With ωB97M-V/SMD//B3LYP-D4 with 12 explicit outer waters, we obtain for the ionization of [Ge(C₃H₃O₄)(OH)₃(H₂O)] in water to its conjugate base [Ge(C₃H₂O₄)(OH)₃(H₂O)]⁻ and H⁺ (ligand, in any protonation state: malonate) (remark: this method missed its lab check; the method's mean absolute error on like measurements is 1.6 log units) a pK_a at 25 °C of 0.9 and a standard reaction Gibbs energy at 25 °C of 5.1 kJ/mol.
With ωB97M-V/SMD//B3LYP-D4 with 12 explicit outer waters, we obtain for the ionization of [CoF₂(H₂O)₄] in water to its conjugate base [CoF₂(OH)(H₂O)₃]⁻ and H⁺ (remark: this method missed its lab check; the method's mean absolute error on like measurements is 1.6 log units) a pK_a at 25 °C of 10.0 and a standard reaction Gibbs energy at 25 °C of 57.3 kJ/mol.
Calculations on the dissociation of [BaF(H₂O)₇]⁺ into [BaF(OH)(H₂O)₆] and H⁺ in aqueous solution with ωB97M-V/SMD//B3LYP-D4 with 12 explicit outer waters (remark: this method missed its lab check; the method's mean absolute error on like measurements is 1.6 log units) yield a pK_a at 25 °C of 14.9 and a standard reaction Gibbs energy at 25 °C of 85.1 kJ/mol.
Calculations on H⁺ dissociation from aqueous [TeOF₄(OH)]⁻ to form [TeO₂F₄]²⁻ with r2SCAN-D4/SMD//B3LYP-D4 with no outer waters and a literature proton hydration energy (remark: the same calculation in ωB97M-V/SMD missed its lab check; the method's mean absolute error on like measurements is 4.0 log units) yield a pK_a at 25 °C of 7.8.